Simulation summary

C15 Mo2Hf was studied in PBEsol + Boltzmann transport (remark: the same calculation in r2SCAN missed its lab check), where its carrier mean free path of the electrons at 295 K, as the ρλ product over the electron-phonon resistivity equals 9.78 nm and its electronic mean free path at 295 K, weighted by contribution to the current equals 10.7 nm.
Within PBEsol + SOC + Boltzmann transport, clean, atomically flat fcc Ir(322) (primitive 2D unit cell of the surface) (remark: the same calculation in r2SCAN missed its lab check) is found to have a surface diffuseness 1 − p (0 = fully specular) of 0.729, a resistivity size-effect coefficient per surface, Δρ × t, thick-film limit, average over current directions of 4.83 μΩ cm nm, an excess resistivity × film thickness per surface, thick-film limit, for current flow along [01-1] of 3.89 μΩ cm nm, an excess resistivity × film thickness per surface, thick-film limit, for current flow along [4-3-3] of 5.78 μΩ cm nm, a fraction of drift momentum lost in electron scattering, 1 - p, before relaxation (0 if specular) of 0.720 and a slope of film resistivity versus inverse thickness per surface, thick-film limit, if surface scattering were fully diffuse of 6.63 μΩ cm nm.
An O atom (neighbours Ga at 1.83 Å (which has 4 O), Zn at 2.03 Å (4 O), Zn at 2.03 Å (4 O), Zn at 2.22 Å (3 O); 2.85 Å from the defect) at interstitial H (charge -1; as H on metal; nearest metals Zn at 1.6 Å, Zn at 2.6 Å, Ga at 2.7 Å, Zn at 3.1 Å and In at 3.1 Å) in InGaZnO4 (amorphous, low density, 5.24 g/cm³) was studied in HSE06 on r2SCAN geometries (remark: such values missed their lab check; a learned potential made the glass; usually not the lowest form at this charge), where its C_Q (e²qQ/h) of ¹⁷O equals 3.45 MHz and its η_Q equals 0.69.
Within RPBE//rev-vdW-DF2, the ring opening of adsorbed cyclo[C(CH)CCCHCH] to adsorbed CHCCHCHCC on the Si-terminated (011) surface of PtSi (lattice parameters b < a < c) (remark: not checked against measurements) is found to have a reaction energy with each species adsorbed separately of 0.22 eV.
an isolated Be⁰–Ti⁰ atom pair (lowest electronic state found, unrestricted calculation) was studied in scalar-relativistic r2SCAN, where its expectation value of S² at a separation of 0.07 Å equals 6.01, its expectation value of S² at a separation of 0.1 Å equals 2.00, its expectation value of S² at a separation of 0.125 Å equals 2.00, its expectation value of S² at a separation of 0.15 Å equals 2.00, its expectation value of S² at a separation of 0.2 Å equals 2.00 and its expectation value of S² at a separation of 0.25 Å equals 2.00.
Within r2SCAN+rVV10, monoclinic ZrO2 (space group P21/c) with 12.5% Si on the cation sublattice, the dopants stacked plane by plane in adjacent cation planes perpendicular to the c axis of the polar phase (fully relaxed Zr28Si4O64 supercell) (remark: not checked against measurements; the monoclinic phase is strongly distorted) is found to have a Hill bulk modulus, B_H of 181 GPa and a Hill-averaged shear modulus of 80 GPa.
A surface F atom (bonded to Hf; 0.5 Å below the adsorbate-free surface's top heavy atom) beside intact adsorbed hexafluoroacetylacetone (enol) on surface-fluorinated (-111)-oriented monoclinic HfO2 (fluorine areal density 18.3 nm⁻²) (0.76 nm⁻² coverage) was studied in PBEsol ΔSCF on r2SCAN+rVV10 geometries (remark: its lab check passed, but had no case like this; the surface is metastable, as it has a lower form; a bond of the surface opens), where its fluorine 1s ionisation energy referred to the adsorbate-free surface's vacuum level after calibration against a single measured line equals 691.10 eV.
Within rev-vdW-DF2//r2SCAN+rVV10, the reaction Ru(EtCp)(NC4H4) → C11H12NRu* + H* (by C-H scission; Ru(EtCp)(NC4H4) = (ethylcyclopentadienyl)(pyrrolyl)ruthenium) at a full inhibitor layer of butanethiol (bound by BuSH → C4H9S* + ½ H2; 5.7 per nm²), less one molecule per cell, on bare (0001) face of ruthenium (simulation cell cross-section 1.57 nm²) (remark: not checked against measurements) is found to have an adsorbed-product state energy with respect to the isolated reactants of 0.00 eV.
Within B2GP-PLYP-D3(BJ)//ωB97X-D3(BJ), the gas-phase ion-pair formation e⁻ + TaCl5(NHMe2) → TaCl5⁻ + HNMe2⁺ + e⁻ (remark: not checked against measurements) is found to have a minimum energy thermochemically required for the reaction at 0 K of 7.14 eV.
the dissociation of adsorbed AlH2(CH2CHCH2) into adsorbed AlH(CH2CHCH2) and H on the Al/Co-terminated CoAl(110) surface was studied in harmonic transition-state theory on optB88-vdW//rev-vdW-DF2 (remark: the same calculation in rev-vdW-DF2 missed its lab check on barriers), where its log10 of the forward rate coefficient in s⁻¹ at 200 °C equals 12.1, its log10 of the forward rate coefficient in s⁻¹ at 300 °C equals 11.9, its log10 of the forward rate coefficient in s⁻¹ at 400 °C equals 11.8, its log10 of the reverse reaction rate per site in s⁻¹ at unit coverages and 300 °C equals 13.1 and its reactive sticking coefficient at 300 °C (log10) equals 0.0.
Within ωB97M-V/SMD//B3LYP-D4, aqueous silicon–hydrogen bond oxidation in the Si(SiH3)2F–H cluster model of Si with HO2⁻ as the oxidant (stepwise oxidation mechanism, 3 additional explicit waters, etchant concentration 1 mol/L) (remark: this method missed its lab check; no saddle was found, so a constrained structure stands in for it) is found to have a TS1 electronic energy relative to the free reactants (Si-O bond forms) of -29.3 kJ/mol.
An O atom (bonded to 3 In; to 3 In and 1 Ga without the defect; 1.45 Å from the defect) at interstitial H (charge -1; as a hydroxyl; nearest metals Ga at 2.4 Å, In at 2.7 Å, In at 2.7 Å, In at 2.8 Å and In at 2.8 Å) in amorphous phase of In-Ga-Zn-O with 2:1:1 cation stoichiometry was studied in r²SCAN (remark: not checked against measurements; a learned potential made the glass; metals trap two of the electrons, and in HSE06 such forms are almost never as stable as charge +1; without the cell's charged background, about 0.2 eV higher per unit of positive charge; with the core hole its sign may differ), where its O 1s binding energy shift in the initial-state approximation, relative to the O mean in the pristine film equals -0.50 eV and its initial-state O 1s core-level binding energy shift relative to the same atom in the defect-free structure equals -0.93 eV.
An In atom (bonded to 5 O; to 6 O without the defect; 3.40 Å from the defect) at an O vacancy holding one H (charge -1; as H on metal; the missing O was bonded to 2 In and 1 Ga; nearest metals In at 1.4 Å, In at 1.9 Å, Ga at 2.2 Å, In at 3.4 Å and In at 3.4 Å) in amorphous In-Ga-O with In:Ga = 2:1 was studied in r²SCAN (remark: such values missed their lab check, which had only other elements; a learned potential made the glass; metals trap two of the electrons, and in HSE06 such forms are almost never as stable as charge +1), where its ¹¹⁵In quadrupolar coupling constant C_Q equals -262 MHz and its η_Q equals 0.53.
Substitutional V on the Ru site at the [001](110) unstable stacking fault in ruthenium aluminide [Pm-3m, no. 221] was studied in PBEsol on r2SCAN geometries (remark: not checked against measurements; the guest's magnetic state differs between sites; the straight path's top, though a path that relaxes sideways is lower), where its E_seg at the site nearest the fault plane, negative for binding equals -0.146 eV.
Within r2SCAN+rVV10, Co adatom on freestanding h-BN monolayer with a B vacancy, biaxially stretched by 2% (at its adsorption site) is found to have a Bader charge on the Co atom of 1.29 e, an atomic moment of cobalt by Hirshfeld analysis of 2.83 μ_B, a total spin moment M_tot of 4 μ_B and a minimum Co–N distance of 1.77 Å.
Within r2SCAN molecular dynamics, the recoil ejection of Mo from the surface of initially clean Mo(110) with 3.6 H atoms added per nm² (kick along the outward normal to the Mo atom, which has 10 Mo-Mo and 1 Mo-H bonds to the surface and lies 1.07 Å below the highest atom, 0.84 nm² cell at 0 K, one trajectory after a recoil of 8.206 eV) is found to have a m(Mo) within the atomic spheres at t = 134.99 fs of 4.45 μ_B, a m(Mo) within the atomic spheres at t = 172.39 fs of 4.52 μ_B and a m(Mo) within the atomic spheres at t = 216.39 fs of 4.55 μ_B.